Within r2SCAN meta-GGA, triclinic Sr4HfN4 [P-1, triclinic] is found to have a gap slope with pressure of 29.6 meV/GPa, a theoretical gap slope with log volume of -2.22 eV, a theoretical least direct gap slope with log volume of -3.03 eV and a hydrostatic bulk modulus of 75.1 GPa. Within r2SCAN meta-GGA, monoclinic Hf3Zr2Si4 [P21/c, monoclinic] is found to have a formation energy of -0.92 eV/atom.